Simulation summary

| Crystal | System | Functional | Remark | Result |
|---|---|---|---|---|
| a free-standing (110) film of 3 cation layers cut from rutile (P42/mnm) TiO2 | bare | r²SCAN+rVV10 | not checked against measurements | diagonal component of the surface stress tensor along the 2.95 Å cell edge (tension positive) 1.22 N/m; surface stress perpendicular to the 2.95 Å cell edge (tensile positive) -0.83 N/m; surface shear stress magnitude along the 2.95 Å cell vector 0.01 N/m |
| cleavage of the Nb(NH2)–NH2 bond in gas-phase Nb(NH2)2 | - | CCSD(T)//ωB97X-D3(BJ) | not checked against measurements | 0 K bond dissociation energy 4.08 eV |